DFT results

Na4Sc3UTe8 (sodium scandium uranium telluride) in R-3m, no. 166 / r2SCAN+rVV10 / electron effective mass in the ab plane: 0.56 m_e / effective electron mass in the c direction: 1.1 m_e
C8H7N9O8 in P-1, no. 2 / r2SCAN+rVV10 / energy above the hull (EAH): 663 meV per atom / cohesion energy: 4.53 eV/atom / ρ: 1.83 g/cm³
PdPt5As (palladium platinum arsenide) in P4/mmm, no. 123 / r2SCAN / partial DOS of Pd 4d states at EF per eV and Pd atom: 0.63 / partial DOS of Pt 5d states at EF per eV and Pt atom: 0.76 / partial DOS of As 4s states at EF per eV and As atom: 0.11 / partial DOS of As 4p states at EF per eV and As atom: 0.20
PbAuF4 (lead gold fluoride) in P-1, no. 2 / r2SCAN+rVV10 / theoretical minimum direct energy gap: 1.57 eV / bandgap calculated with spin–orbit coupling (SOC): 1.58 eV
Sr2Ru2As2N in C2/m, no. 12 / r2SCAN / electron occupation of the 4d subshell per ruthenium atom: 7.2 / centre of gravity of the occupied Ru 4d states with respect to the Fermi energy: -3.10 eV / electron occupation of the 4s subshell per arsenic atom: 1.7 / centre of gravity of the occupied As 4s states with respect to the Fermi energy: -11.79 eV / electron occupation of the 4p subshell per arsenic atom: 3.9 / centre of gravity of the occupied As 4p states with respect to the Fermi energy: -3.86 eV
Ca2PdPt3Ge4 (calcium palladium platinum germanide) in P-4m2, no. 115 / r2SCAN / absorptive part of the interband relative permittivity at 0.5 eV: 56 / absorptive part of the interband relative permittivity at 0.75 eV: 59 / absorptive part of the interband relative permittivity at 1 eV: 44 / absorptive part of the interband relative permittivity at 1.25 eV: 30 / absorptive part of the interband relative permittivity at 1.5 eV: 24 / absorptive part of the interband relative permittivity at 2 eV: 12
Dy3Ni13B2 (dysprosium nickel boride) in P6/mmm, no. 191 / r2SCAN / atomic volume: 12.4 Å3/atom
La5Pd2Ga in I4/mcm / r2SCAN / plasma energy: 1.64 eV / √⟨v_F²⟩: 2.34 ×10⁵ m/s / resistivity–mean free path product (ρλ): 47.8 ×10⁻¹⁶ Ω m² / lowest plasma frequency ωp: 1.52 eV / ħω_p (max): 1.70 eV / figure of merit ρλ along the optimal transport axis: 45.8 ×10⁻¹⁶ Ω m²
intermetallic PdCu2Zn2 in Immm, no. 71 / r2SCAN / ρλ product along the least favorable axis: 9.80 ×10⁻¹⁶ Ω m²
intermetallic Ir2Cu in P-3m1, no. 164 / r2SCAN / ε′(633 nm): -19 / absorptive part ε2 of the complex permittivity for 633 nm light: 25
intermetallic Pd2Ag3Au6 in C2/m, no. 12 / r2SCAN / C46: 9.1 GPa
intermetallic W3Al in Pm-3n, no. 223 / r2SCAN (remark: metallic, and in good metals electrons carry most of the heat) / bulk modulus divided by modulus of rigidity: 1.73 / longitudinal speed of sound: 5.51 km s⁻¹ / transverse wave speed cT: 3.15 km s⁻¹ / mean sound speed: 3.50 km s⁻¹ / Debye temperature θD: 419 K / κph,min: 1.1 W/m-K